Calculated properties

* the gas-phase reaction GaCl2(NEt2) → GaHCl2 + EtN=CHMe: transition-state theory on r2SCAN-D4//PBE0-D3(BJ) (remark: not checked against measurements) common logarithm of the unimolecular rate coefficient in the high-pressure limit (s⁻¹), 200 °C -3.4, common logarithm of the unimolecular rate coefficient in the high-pressure limit (s⁻¹), 300 °C -0.4, common logarithm of the unimolecular rate coefficient in the high-pressure limit (s⁻¹), 400 °C 1.6
* gas-phase reaction SnMe3(NHEt) → SnHMe3 + HN=CHMe: transition-state theory on CCSD(T)//PBE0-D3(BJ) (remark: not checked against measurements) common logarithm of the unimolecular rate coefficient in the high-pressure limit (s⁻¹), 200 °C -14.7, common logarithm of the unimolecular rate coefficient in the high-pressure limit (s⁻¹), 300 °C -9.8, common logarithm of the unimolecular rate coefficient in the high-pressure limit (s⁻¹), 400 °C -6.4